[PET-OMat-S (machine-learned potential)] L12 Ni3Fe (Pm-3m): compression modulus = 161 GPa
[PET-OMAD-S (machine-learned potential)] Ba₂PtCu (P2₁/m, #11): compression modulus = 33 GPa
[PET-MAD-S 1.6 (machine-learned potential)] Cu₃Sc₃SiSe₈ (P-4, #81): compression modulus = 49 GPa
[r²SCAN] SrPd₂O₆ (P-31m, #162): compression modulus = 98 GPa
[PET-MAD-S 1.6+D3(BJ) (machine-learned potential)] ordered Mg₀.₂₅Zn₀.₇₅Se₀.₂₅Te₀.₇₅ (R3m, #160): compression modulus = 49 GPa
[PET-OMat-S (machine-learned potential)] Ni₂PdSn₄ (R-3m, #166): compression modulus = 96 GPa
[MACE-MPA-0 (machine-learned potential)] ScAuAg (I4mm, #107): compression modulus = 111 GPa
[r²SCAN] NiCu₇ (I4/mmm, #139): compression modulus = 171 GPa
[PET-OMAD-S (machine-learned potential)] CdIn₂SnAs₃P (Cc, #9): compression modulus = 55 GPa
[SevenNet-l3i5 (machine-learned potential)] Hf3Sc3Ru4Ir2 (P4/mmm): compression modulus = 195 GPa
[MACE-MPA-0 (machine-learned potential)] ordered PbZr₀.₅Ti₀.₅O₃ (Pmm2, #25) (remark: doubtful: it relaxed to a cell whose proportions differ from the given one's by over 8%): compression modulus = 64 GPa; vs experimental value: PbZr0.5Ti0.5O3 (alloy): bulk modulus 76 GPa (ceramic, sample possibly porous)
[GGA-PBEsol] ordered In₀.₂₅Ga₀.₇₅Sb₀.₂₅As₀.₇₅ (P1, #1), lattice fixed to that of InAl₃SbAs₃: compression modulus = 58 GPa
[PET-MAD-S 1.6+D3(BJ) (machine-learned potential)] ordered AuAl₀.₅Ga₀.₅Se₂ (I222, #23): compression modulus = 28 GPa
[r²SCAN] Mg₅FeNi₂O₈ (P4/mmm, #123) (remark: not the ground state): compression modulus = 181 GPa
[EAM (force field)] TiCo5 (F-43m): compression modulus = 166 GPa
[PET-OMat-S (machine-learned potential)] ordered Zn₀.₄Cd₀.₆S₀.₆Se₀.₄ (R3m, #160): compression modulus = 52 GPa
[GGA-PBEsol] HfTi3C2N2 (R-3m): compression modulus = 273 GPa
[PET-OMAD-S (machine-learned potential)] ordered ZrMoSi₀.₂₅Ge₀.₇₅ (Pm, #6): compression modulus = 167 GPa
[SevenNet-l3i5 (machine-learned potential)] Ca₂CdH₆ (I4/mmm, #139) (remark: doubtful: it relaxed to a cell whose proportions differ from the given one's by over 8%): compression modulus = 41 GPa
[GGA-PBEsol] Ag₂Sb₂MnSe₆ (C2/m, #12), lattice fixed to that of Ag₂Sb₂MnS₆: compression modulus = 94 GPa
[PET-OMAD-S (machine-learned potential)] ordered Sn₀.₂Si₀.₈ (Imm2, #44): compression modulus = 74 GPa
[PET-OMat-S (machine-learned potential)] ordered Hg₀.₄Cd₀.₆S₀.₆Se₀.₄ (R3m, #160): compression modulus = 48 GPa
[PET-OMat-S (machine-learned potential)] MgCu₃S₃Te (P3m1, #156): compression modulus = 64 GPa
[r²SCAN] NiCo₂Al₃ (I4/mmm, #139): compression modulus = 177 GPa
[r²SCAN] Ti₄VAl₃ (I4/mmm, #139): compression modulus = 130 GPa
[PET-OMat-S (machine-learned potential)] Ta₂CrCu (P4/mmm, #123): compression modulus = 198 GPa
[PET-OMat-S (machine-learned potential)] ordered Bi₂S₀.₅Se₂.₅ (C2/m, #12): compression modulus = 20 GPa
[PET-OMAD-S (machine-learned potential)] WC-type ZrTe: compression modulus = 100 GPa
[GGA-PBEsol] Sc₂Pd₃ZnSi₄ (P-4m2, #115): compression modulus = 140 GPa
[rev-vdW-DF2] H₅AsCl₂ (Imm2, #44): compression modulus = 11 GPa
[MACE-MPA-0 (machine-learned potential)] K2CuCoH6 (P-3m1): compression modulus = 32 GPa
[GGA-PBEsol] Lu₅BiSe₄ (Immm, #71), lattice fixed to that of Sc₅BiSe₄: compression modulus = 120 GPa